Calculated properties

Hf3Si2 [P4/mbm] | MS0 | N(E) within ~0.4 eV of E_F: 0.657 states/eV per atom
Hf4ZrRh [P4/mmm], Y substituting for Hf (12-fold site), 12.5% Y | DFT-r2SCAN | N(E) within ~0.4 eV of E_F: 1.075 states/eV per atom
Hf3TiSe8 [P2/m], point defect As(Se) (site 3 of 4), 6.25% As doping | HSE06+D3(BJ) | N(E) within ~0.4 eV of E_F: 0.169 states/eV per atom
SnPt3Se8 [P-3m1], point defect V(Pt)× (site 2 of 2), calculated in a cell of 36 atoms | rVV10 | N(E) within ~0.4 eV of E_F: 0.394 states/eV per atom
ZrTiSe4 [P2/m], point defect Zn(Ti), 1/4 substitution | rVV10 | N(E) within ~0.4 eV of E_F: 0.372 states/eV per atom
V5Si3 [P63/mcm] | DFT (LDA) | N(E) within ~0.4 eV of E_F: 0.971 states/eV per atom | largest local spin magnetic moment μ_spin: 0.000 μ_B
Ca3Ir4Si4 [I-42m], point defect Co(Ir), 1/12 substitution | DFT-PBEsol | N(E) within ~0.4 eV of E_F: 0.402 states/eV per atom
alpha-Cu3V2O8 [P-1], Cr substituting for V, 1 in 4 | DFT (LDA) | N(E) within ~0.4 eV of E_F: 0.486 states/eV per atom | spin polarization around the Fermi energy: -2.66 % | net spin magnetic moment per cell: 0.330 μ_B | largest local spin magnetic moment μ_spin: 0.087 μ_B
Ag3BiTe4 [C2/m], point defect Ag(Te)× (next to 5 Ag and 1 Bi), calculated in a cell of 24 atoms | DFT-PBEsol | N(E) within ~0.4 eV of E_F: 0.428 states/eV per atom
Nb2VMo [F-43m], neutral Mo-on-Nb antisite (next to 4 Mo and 4 Nb), 32-atom cell | vdW-DF-C09 | N(E) within ~0.4 eV of E_F: 1.183 states/eV per atom
La4SbTe2S [P2/m] | SOGGA | N(E) within ~0.4 eV of E_F: 0.538 states/eV per atom
Y3Si2 [P4/mbm] | r2SCAN+rVV10 | N(E) within ~0.4 eV of E_F: 0.758 states/eV per atom
Fe6Co4PtNi [P4mm], point defect Al(Co) (site 3 of 4), 12.5% Al doping | r2SCAN-L | N(E) within ~0.4 eV of E_F: 0.814 states/eV per atom | spin polarization around the Fermi energy: -63.85 % | net spin magnetic moment per cell: 47.98 μ_B | largest local spin magnetic moment μ_spin: 3.011 μ_B
Nb2TiC3 [C2/m], point defect V(Nb)× (site 3 of 3), calculated in a cell of 36 atoms | TM | N(E) within ~0.4 eV of E_F: 0.287 states/eV per atom
W4Ir4MnCo7 [Cm], near pair | DFT-PBEsol | N(E) within ~0.4 eV of E_F: 0.824 states/eV per atom | spin polarization around the Fermi energy: 0.03 % | net spin magnetic moment per cell: 1.613 μ_B | largest local spin magnetic moment μ_spin: 0.312 μ_B
FeCo3Si4 [R3], As substituting for Si (next to 6 Co, 1 Fe and 6 Si), 1 in 16 | DFT-PBEsol | N(E) within ~0.4 eV of E_F: 0.623 states/eV per atom | spin polarization around the Fermi energy: -14.97 % | net spin magnetic moment per cell: 2.397 μ_B | largest local spin magnetic moment μ_spin: 0.301 μ_B
Cr2GaC MAX phase [P63/mmc] | DFT (LDA) | N(E) within ~0.4 eV of E_F: 0.911 states/eV per atom
Ti2W2Co2NiPt [Cmmm] | DFT-PBEsol | N(E) within ~0.4 eV of E_F: 0.942 states/eV per atom | energy relative to the composition-weighted average of TiWCoPt and TiWCoNi in their Pmmm forms: -0.105 meV per atom
Hf2Te3Se5 [Pm] | HISS | N(E) within ~0.4 eV of E_F: 0.074 states/eV per atom | energy relative to the composition-weighted average of HfTe4 and HfSe4 in their P4/mcc forms: 3.413 meV per atom
Zr3Au2In [P4/mmm], point defect Ti(Zr) (next to 4 Au, 4 In and 4 Zr), 1/12 substitution | DFT-PBEsol | N(E) within ~0.4 eV of E_F: 0.912 states/eV per atom
TiTa3W2N6 [P3m1], point defect P(N) (site 4 of 6), 16.7% P doping | DFT-r2SCAN | N(E) within ~0.4 eV of E_F: 0.302 states/eV per atom | spin polarization around the Fermi energy: -20.01 % | net spin magnetic moment per cell: 0.718 μ_B | largest local spin magnetic moment μ_spin: 0.482 μ_B
Au8AgZn6 [R-3] | DFT-r2SCAN | N(E) within ~0.4 eV of E_F: 0.265 states/eV per atom
Ta3Si2 [P4/mbm] | DFT-HSE06 | N(E) within ~0.4 eV of E_F: 0.419 states/eV per atom
TaNbMo2C4 [Cm] | DFT-HSE06 | N(E) within ~0.4 eV of E_F: 0.440 states/eV per atom